Calculated properties

low-density amorphous InGaZnO4 (4.75 g/cm³), Ga atom (neighbours O at 1.79, 1.83 and 1.88 Å; H at 1.57 Å; nearest metal Ga at 3.00 Å; 1.57 Å from the defect) at interstitial H (charge -1; as H on metal; nearest metals Ga at 1.6 Å, In at 2.3 Å, Zn at 2.7 Å, Ga at 3.0 Å and Ga at 3.0 Å) by r2SCAN ΔSCF (remark: not checked against measurements; a learned potential made the glass; usually not the lowest form at this charge; includes a lasting rearrangement of the glass; without the cell's charged background, about 0.2 eV higher per unit of positive charge) -> core-level Ga 2p binding-energy shift (relative to its element's mean in the defect-free film) -0.51 eV